First-principles data

tetragonal MgScY2C in P4/mmm | r2SCAN | unscreened Drude plasma energy: 2.16 eV | lowest principal unscreened plasma frequency: 1.82 eV | lowest plasmon energy: 12.25 eV | fraction of incident sunlight absorbed by an opaque specimen: 54 % | visible transmittance T_vis at a film thickness of 10 nm: 30 % | spectral width of the hyperbolic regime: 0.00 eV